1. Y3InO [Pm-3m]: DFT (PBEsol) intrinsic (phonon-limited) resistivity along the easy transport direction at 300 K 23.75 uOhm cm, ratio of the largest to the smallest principal resistivity 1.00, phonon-limited electrical resistivity at 77 K from the Ziman formula 3.30 uOhm cm, temperature coefficient of resistivity (TCR) due to electron-phonon scattering at 300 K 0.38 % per K, τ$_{Drude}$(300 K) 13.5 fs, ħω_p (PBEsol) 3.90 eV
2. ordered Mg$_{2.5}$Hg$_{1.5}$Ga [P4/mmm]: r2SCAN meta-GGA smallest eigenvalue of the plasma frequency tensor 8.82 eV
3. Y2Mg3P4 [P63mc]: r2SCAN meta-GGA net magnetization 0.00 μB per atom
4. MgAu$_{2}$F$_{12}$ [P-4m2]: r²SCAN+rVV10 net magnetization 0.00 μB per atom
5. TiCrRe$_{2}$ [Fm-3m], wavelength: 633, thickness: 10: DFT (PBE) mean absorption cross section per unit volume of a small sphere in water at wavelengths from 700 to 1350 nm 3.2 μm² per μm³, mean interband contribution to Im ε between 800 and 2500 nm 83.4
6. rubidium hexafluoroplumbate [P31c]: r2SCAN meta-GGA static k value 6.8
7. CaPd$_{2}$I$_{6}$ [C2/m]: r²SCAN+rVV10 net magnetization 0.00 μB per atom
8. CdZn(CO$_{3}$)$_{2}$ [P-3]: r2SCAN meta-GGA K$_{0}$ 120 GPa
9. Ni$_{8}$Bi$_{8}$SI [P4]: r²SCAN+rVV10 net magnetization 0.00 μB per atom
10. SrGa2 [P6/mmm]: r2SCAN meta-GGA E$_{form}$ -0.60 eV/atom
11. calcium hydride bromide [P4/nmm]: a calculation of effective masses (r²SCAN on HSE06+D3's structure, without spin-orbit coupling) average hole effective mass 0.89 m0, electron DOS mass 0.76 m0, electron effective mass in the lightest direction 0.52 m0, heaviest principal electron mass 1.83 m0, vertical energy gap from the conduction band edge to the next band up 1.00 eV, hole density-of-states effective mass 1.22 m0
12. Lu5PtTe4 [I4/m]: r²SCAN+rVV10 crystal density 9.69 g/cm³, formation energy with respect to competing phases 64 meV per atom, cohesive energy per atom 5.26 eV/atom, D(E$_{F}$) 0.76 per eV per atom
13. KSnAs [P63mc]: r²SCAN+rVV10 hot-electron cooling rate via polar phonon emission 0.195 eV/ps, Fröhlich phonon emission time of a hot electron 62.7 fs, hot-carrier effective mass for electrons 0.134 m0, hot-hole cooling rate due to polar phonons 0.403 eV/ps, inverse POP emission rate of hot holes 31.2 fs, effective mass of hot holes 0.513 m0
14. Li$_{2}$V$_{8}$Au$_{3}$H$_{7}$ [Cmme]: DFT (PBEsol) average volume per atom 9.8 A^3/atom
15. AcAgBi2 [P4/nmm]: r²SCAN+rVV10 E$_{form}$ -0.68 eV/atom
16. CuInGeO4 [R3m]: r2SCAN meta-GGA net magnetization 0.00 μB per atom